{"compound": "CsCl-type thallium monobromide", "method": "r²SCAN+rVV10", "density [g/cm³]": 7.68, "cohesive energy [eV/atom]": 2.87, "measured": "density 7.557 g/cm³ (cubic, 290.3 K), cohesive energy 2.4 eV per atom"}
{"compound": "orthorhombic GaRbH₂", "space_group": "Cmcm", "method": "DFT (r2SCAN)", "density [g/cm³]": 3.27, "energy above competing phases [meV/atom]": 7, "cohesive energy [eV/atom]": 2.36}
{"compound": "monoclinic molybdenum(IV) oxide", "space_group": "P2₁/c", "method": "DFT (r2SCAN)", "density [g/cm³]": 6.47, "cohesive energy [eV/atom]": 5.88, "states at Fermi level [per eV per atom]": 0.16, "measured": "density 6.47 g/cm³ (distorted rutile), cohesive energy 5.9898 eV per atom (monoclinic, 0 K)"}
{"compound": "orthorhombic FeCdO₃", "space_group": "Pnma", "method": "DFT (r2SCAN)", "density [g/cm³]": 6.88, "energy above competing phases [meV/atom]": 6, "cohesive energy [eV/atom]": 4.20, "states at Fermi level [per eV per atom]": 0.08}
{"compound": "LiNiMoCl6", "space_group": "P2221", "method": "r²SCAN+U+rVV10", "density [g/cm³]": 3.17, "energy above competing phases [meV/atom]": 79}
{"compound": "orthorhombic NiMoP", "space_group": "Pnma", "method": "DFT-PBE", "density [g/cm³]": 8.29, "energy above competing phases [meV/atom]": 32, "cohesive energy [eV/atom]": 5.39, "states at Fermi level [per eV per atom]": 0.82, "measured": "NiMoP (ordered Fe2P (C22) type, P-62m): density 8.26 g/cm³ (measured density)"}
{"compound": "monoclinic AuHg₂S₂F", "space_group": "C2", "method": "r²SCAN+D4", "density [g/cm³]": 8.55, "energy above competing phases [meV/atom]": 26}
{"compound": "BaSi2-type barium digermanide", "method": "DFT (r2SCAN)", "density [g/cm³]": 5.11, "energy above competing phases [meV/atom]": -60, "cohesive energy [eV/atom]": 3.90, "measured": "density 5.14 g/cm³ (orthorhombic BaSi2 type)"}
{"compound": "Cs2BeSiO4", "space_group": "Imm2", "method": "r²SCAN+rVV10", "density [g/cm³]": 4.31, "energy above competing phases [meV/atom]": 33, "cohesive energy [eV/atom]": 5.34}
{"compound": "monoclinic FeTh₂BaAs₆", "space_group": "P2₁/m", "method": "DFT (r2SCAN)", "density [g/cm³]": 7.48, "energy above competing phases [meV/atom]": 30, "cohesive energy [eV/atom]": 4.61, "states at Fermi level [per eV per atom]": 0.21}
{"compound": "monoclinic Bi₂GdO₄F", "space_group": "P2/m", "method": "DFT (r2SCAN)", "density [g/cm³]": 8.68, "energy above competing phases [meV/atom]": 11, "cohesive energy [eV/atom]": 4.94}
{"compound": "Ag2Cr3NbS8", "space_group": "C2", "method": "DFT (r2SCAN)", "density [g/cm³]": 4.43, "energy above competing phases [meV/atom]": 12, "cohesive energy [eV/atom]": 4.17}